First-principles data

NiAs-type MgTe (P63/mmc), Y substituting for Mg, 1 in 18
functional: MACE-MPA-0 (machine-learned potential)
substitutional energy: -1.6 eV